DFT results

hcp ruthenium metal [P6_3/mmc, No. 194], Sb at a substitutional site (SbRu)
functional: PBEsol
remark: this method missed its lab check
lowest principal value of the force dipole tensor (positive when it dilates the crystal): 10.9 eV
intermediate eigenvalue of the elastic dipole tensor (positive for lattice expansion): 10.9 eV
maximum eigenvalue of the elastic dipole tensor P_ij (positive = expansive): 15.9 eV

α-quartz SiO2 [P3221], C on Si's site next to interstitial Cu, in its lowest form at each charge
functional: HSE06
remark: the supercell may bias an open shell's anisotropy; not checked against measurements
lowest principal value of the defect elastic dipole, q = +2, Fermi energy at the valence-band maximum (expansion positive): -8.7 eV
intermediate principal value of the force dipole tensor (elastic dipole, positive for dilation of the crystal) in the +2 charge state, E_F at the valence band top: -6.8 eV
elastic dipole tensor, max. principal value (q = +2, E_F at VBM, > 0 for expansion): 6.8 eV

α-Al2O3 [R-3c], Zn on Al's site next to a vacancy of Al, in the lowest form on its migration path
functional: r2SCAN
remark: the pair may not be bound; a rival form or path lies close; not checked against measurements
lowest principal value of the defect elastic dipole, q = -4, Fermi energy at the valence-band maximum (expansion positive): 1.0 eV
intermediate principal value of the force dipole tensor (elastic dipole, positive for dilation of the crystal) in the -4 charge state, E_F at the valence band top: 30.6 eV
elastic dipole tensor, max. principal value (q = -4, E_F at VBM, > 0 for expansion): 33.2 eV

anatase titania, Sc incorporated on the Ti sublattice (ScTi), in its lowest form at each charge
functional: HSE06
remark: not checked against measurements
lowest principal value of the defect elastic dipole, q = -1, Fermi energy at the valence-band maximum (expansion positive): 6.7 eV
intermediate principal value of the force dipole tensor (elastic dipole, positive for dilation of the crystal) in the -1 charge state, E_F at the valence band top: 10.5 eV
elastic dipole tensor, max. principal value (q = -1, E_F at VBM, > 0 for expansion): 10.5 eV

monoclinic IGZO [P2/m, No. 10], complex formed by an O vacancy defect and Sn incorporated on the Ga sublattice (VO–SnGa), with its cations ordered, in its lowest form at each charge
functional: r2SCAN
remark: not checked against measurements
lowest principal value of the defect elastic dipole, q = +1, Fermi energy at the valence-band maximum (expansion positive): -0.1 eV
intermediate principal value of the force dipole tensor (elastic dipole, positive for dilation of the crystal) in the +1 charge state, E_F at the valence band top: 0.6 eV
elastic dipole tensor, max. principal value (q = +1, E_F at VBM, > 0 for expansion): 10.2 eV

wurtzite aluminum nitride [P6_3mc, No. 186], complex formed by Ge incorporated on the Al sublattice and B incorporated on the Al sublattice (GeAl–BAl), in its lowest form at each charge
functional: r2SCAN
remark: not checked against measurements
lowest principal value of the defect elastic dipole, q = -1, Fermi energy at the valence-band maximum (expansion positive): -2.7 eV
intermediate principal value of the force dipole tensor (elastic dipole, positive for dilation of the crystal) in the -1 charge state, E_F at the valence band top: -0.6 eV
elastic dipole tensor, max. principal value (q = -1, E_F at VBM, > 0 for expansion): 17.9 eV

4H-silicon carbide, complex formed by a Si vacancy defect and N incorporated on the Si sublattice (VSi–NSi), in the lowest form on its migration path
functional: r2SCAN
remark: the supercell may bias an open shell's anisotropy; not checked against measurements
lowest principal value of the defect elastic dipole, q = -2, Fermi energy at the valence-band maximum (expansion positive): -21.0 eV
intermediate principal value of the force dipole tensor (elastic dipole, positive for dilation of the crystal) in the -2 charge state, E_F at the valence band top: -9.0 eV
elastic dipole tensor, max. principal value (q = -2, E_F at VBM, > 0 for expansion): -6.5 eV

zinc-blende gallium(III) arsenide, P incorporated on the Ga sublattice (PGa), in its lowest form at each charge
functional: DD-r2SCAN
remark: the same atoms are lower as another defect
P_min (q = 0), lowest principal value of the elastic dipole tensor P_ij (P > 0 for expansion): -2.8 eV
intermediate principal elastic dipole component, charge 0 (sign convention: positive = expansive): -2.8 eV
P_1 in the 0 charge state (elastic dipole principal values ordered P_1 ≥ P_2 ≥ P_3, positive for dilatation of the crystal): 5.6 eV

wurtzite beryllia, interstitial F (F(i)), in the lowest form on its migration path
functional: PBEsol
remark: a rival form or path lies close; not checked against measurements
lowest principal value of the defect elastic dipole, q = -1, Fermi energy at the valence-band maximum (expansion positive): 15.6 eV
intermediate principal value of the force dipole tensor (elastic dipole, positive for dilation of the crystal) in the -1 charge state, E_F at the valence band top: 19.1 eV
elastic dipole tensor, max. principal value (q = -1, E_F at VBM, > 0 for expansion): 19.1 eV

diamond (carbon), interstitial Fe (Fe(i)), in the lowest form on its migration path
functional: PBEsol
remark: a rival form or path lies close; the same calculation in r2SCAN missed its lab check
P_min (q = 0), lowest principal value of the elastic dipole tensor P_ij (P > 0 for expansion): 19.3 eV
intermediate principal elastic dipole component, charge 0 (sign convention: positive = expansive): 37.7 eV
P_1 in the 0 charge state (elastic dipole principal values ordered P_1 ≥ P_2 ≥ P_3, positive for dilatation of the crystal): 70.3 eV

β-Ga2O3 [C2/m], F on O's site next to a vacancy of Ga, in its lowest form at each charge
functional: DD-r2SCAN
remark: the supercell may bias an open shell's anisotropy; not checked against measurements
P_min (q = 0), lowest principal value of the elastic dipole tensor P_ij (P > 0 for expansion): -8.9 eV
intermediate principal elastic dipole component, charge 0 (sign convention: positive = expansive): 0.2 eV
P_1 in the 0 charge state (elastic dipole principal values ordered P_1 ≥ P_2 ≥ P_3, positive for dilatation of the crystal): 3.2 eV

cubic magnesia [Fm-3m, No. 225], complex formed by an O vacancy defect and Cl incorporated on the O sublattice (VO–ClO), in the lowest form on its migration path
functional: DD-r2SCAN
remark: a rival form or path lies close; not checked against measurements
lowest principal value of the defect elastic dipole, q = +1, Fermi energy at the valence-band maximum (expansion positive): 14.8 eV
intermediate principal value of the force dipole tensor (elastic dipole, positive for dilation of the crystal) in the +1 charge state, E_F at the valence band top: 18.2 eV
elastic dipole tensor, max. principal value (q = +1, E_F at VBM, > 0 for expansion): 18.2 eV

tetragonal rutile stannic oxide, W incorporated on the Sn sublattice (WSn), in its lowest form at each charge
functional: r2SCAN
remark: the supercell may bias an open shell's anisotropy; not checked against measurements
lowest principal value of the defect elastic dipole, q = +1, Fermi energy at the valence-band maximum (expansion positive): -6.2 eV
intermediate principal value of the force dipole tensor (elastic dipole, positive for dilation of the crystal) in the +1 charge state, E_F at the valence band top: -4.6 eV
elastic dipole tensor, max. principal value (q = +1, E_F at VBM, > 0 for expansion): -2.1 eV

α-titanium [P6_3/mmc, No. 194], Mg at a substitutional site (MgTi)
functional: RPBE
remark: the same calculation in PBEsol missed its lab check
lowest principal value of the force dipole tensor (positive when it dilates the crystal): 1.6 eV
intermediate eigenvalue of the elastic dipole tensor (positive for lattice expansion): 1.6 eV
maximum eigenvalue of the elastic dipole tensor P_ij (positive = expansive): 2.7 eV

monoclinic hafnia, interstitial Cu (Cu(i)), in the lowest form on its migration path
functional: r2SCAN
remark: not checked against measurements
lowest principal value of the defect elastic dipole, q = +1, Fermi energy at the valence-band maximum (expansion positive): 3.8 eV
intermediate principal value of the force dipole tensor (elastic dipole, positive for dilation of the crystal) in the +1 charge state, E_F at the valence band top: 7.2 eV
elastic dipole tensor, max. principal value (q = +1, E_F at VBM, > 0 for expansion): 13.4 eV

argutite (germania), complex formed by a Ge vacancy defect and As incorporated on the Ge sublattice (VGe–AsGe), in its lowest form at each charge
functional: HSEsol
remark: not checked against measurements
lowest principal value of the defect elastic dipole, q = -3, Fermi energy at the valence-band maximum (expansion positive): 2.9 eV
intermediate principal value of the force dipole tensor (elastic dipole, positive for dilation of the crystal) in the -3 charge state, E_F at the valence band top: 8.4 eV
elastic dipole tensor, max. principal value (q = -3, E_F at VBM, > 0 for expansion): 12.6 eV

β-Si3N4 [P63/m], C on N's site, in its lowest form at each charge
functional: DD-r2SCAN
remark: not checked against measurements
lowest principal value of the defect elastic dipole, q = -1, Fermi energy at the valence-band maximum (expansion positive): 0.7 eV
intermediate principal value of the force dipole tensor (elastic dipole, positive for dilation of the crystal) in the -1 charge state, E_F at the valence band top: 8.9 eV
elastic dipole tensor, max. principal value (q = -1, E_F at VBM, > 0 for expansion): 9.3 eV

hafnon (hafnium orthosilicate), complex formed by an O vacancy defect and F incorporated on the O sublattice (VO–FO), in its lowest form at each charge
functional: DD-r2SCAN
remark: not checked against measurements
lowest principal value of the defect elastic dipole, q = +1, Fermi energy at the valence-band maximum (expansion positive): -9.2 eV
intermediate principal value of the force dipole tensor (elastic dipole, positive for dilation of the crystal) in the +1 charge state, E_F at the valence band top: -3.8 eV
elastic dipole tensor, max. principal value (q = +1, E_F at VBM, > 0 for expansion): -0.4 eV

HfZrO4 [Pc], interstitial H next to interstitial H, an ordered alloy, in its lowest form at each charge
functional: DD-r2SCAN
remark: the pair may not be bound; not checked against measurements
lowest principal value of the defect elastic dipole, q = +2, Fermi energy at the valence-band maximum (expansion positive): -1.1 eV
intermediate principal value of the force dipole tensor (elastic dipole, positive for dilation of the crystal) in the +2 charge state, E_F at the valence band top: 8.1 eV
elastic dipole tensor, max. principal value (q = +2, E_F at VBM, > 0 for expansion): 9.1 eV

bixbyite indium(III) oxide [Ia-3, No. 206], Rh incorporated on the In sublattice (RhIn), in its lowest form at each charge
functional: DD-r2SCAN
remark: the supercell may bias an open shell's anisotropy; not checked against measurements
lowest principal value of the defect elastic dipole, q = +2, Fermi energy at the valence-band maximum (expansion positive): -7.3 eV
intermediate principal value of the force dipole tensor (elastic dipole, positive for dilation of the crystal) in the +2 charge state, E_F at the valence band top: -4.4 eV
elastic dipole tensor, max. principal value (q = +2, E_F at VBM, > 0 for expansion): -2.0 eV

diamond-cubic germanium [Fd-3m, No. 227], Mn at a substitutional site (MnGe), in its lowest form at each charge
functional: r2SCAN
P_min (q = 0), lowest principal value of the elastic dipole tensor P_ij (P > 0 for expansion): -0.9 eV
intermediate principal elastic dipole component, charge 0 (sign convention: positive = expansive): -0.9 eV
P_1 in the 0 charge state (elastic dipole principal values ordered P_1 ≥ P_2 ≥ P_3, positive for dilatation of the crystal): 5.3 eV

L12 scandium trialuminide [Pm-3m, No. 221], In incorporated on the Al sublattice (InAl)
functional: PBEsol
remark: not checked against measurements
lowest principal value of the force dipole tensor (positive when it dilates the crystal): 3.2 eV
intermediate eigenvalue of the elastic dipole tensor (positive for lattice expansion): 4.0 eV
maximum eigenvalue of the elastic dipole tensor P_ij (positive = expansive): 4.0 eV

B4 zinc(II) oxide, Bi incorporated on the Zn sublattice (BiZn), in its lowest form at each charge
functional: HSEsol
remark: not checked against measurements
lowest principal value of the defect elastic dipole, q = +3, Fermi energy at the valence-band maximum (expansion positive): 17.0 eV
intermediate principal value of the force dipole tensor (elastic dipole, positive for dilation of the crystal) in the +3 charge state, E_F at the valence band top: 24.4 eV
elastic dipole tensor, max. principal value (q = +3, E_F at VBM, > 0 for expansion): 24.4 eV

zinc-blende aluminum arsenide [F-43m, No. 216], arsenic–aluminum divacancy (VAs–VAl), in its lowest form at each charge
functional: HSE06
remark: not checked against measurements
P_min (q = 0), lowest principal value of the elastic dipole tensor P_ij (P > 0 for expansion): -3.1 eV
intermediate principal elastic dipole component, charge 0 (sign convention: positive = expansive): 1.4 eV
P_1 in the 0 charge state (elastic dipole principal values ordered P_1 ≥ P_2 ≥ P_3, positive for dilatation of the crystal): 1.4 eV